DFT results

At the DFT-LDA level, ZrN [I4/mmm] (under -3% of biaxial strain in the (001) plane) shows a density of states within about 0.4 eV of the Fermi energy of 0.298 states/eV per atom.

According to r2SCAN meta-GGA, the neutral hydrogen interstitial (Hᵢ) in auricupride (Cu₃Au) (32-atom cell) has a density of states within about 0.4 eV of the Fermi energy of 0.275 states/eV per atom.

According to DFT (PBE), Lu3ScS4 [Pm-3m] has a density of states within about 0.4 eV of the Fermi energy of 0.454 states/eV per atom, a G_Hill of 45.59 GPa, an E_Hill of 118.9 GPa, a maximum zone-centre vibrational frequency of the computational cell of 297.2 cm^-1, an energy relative to the composition-weighted average of ScS and LuS in their Fm3̄m forms of 2.462 meV atom⁻¹ and a ν (Hill average) of 0.304.

According to PW91, a neutral W vacancy in TiWN [P3m1] (27-atom cell) has a density of states within about 0.4 eV of the Fermi energy of 0.448 states/eV per atom.

According to TPSS, a neutral Ge vacancy (site 1 of 2) in Ge2PbC3 [P3m1] (24-atom cell) has a density of states within about 0.4 eV of the Fermi energy of 0.155 states/eV per atom.

At the DFT (PBE) level, In₂GaAs₂Sb [P3m1, no. 156] shows a density of states within about 0.4 eV of the Fermi energy of 0.089 states/eV per atom.

At the DFT (PBE) level, a sulfur atom occupying a nitrogen lattice site (SN) (next to 1 Hf, 4 Ti and 1 Zr) in Hf₂ZrTi₃N₆ [P2/m, no. 10] (8.33% S) shows a density of states within about 0.4 eV of the Fermi energy of 0.388 states/eV per atom.

According to DFT (PBEsol), a hafnium atom occupying a lanthanum lattice site (HfLa) in LiLaSnP₂ [Pmmm, no. 47] (25% Hf) has a density of states within about 0.4 eV of the Fermi energy of 0.351 states/eV per atom.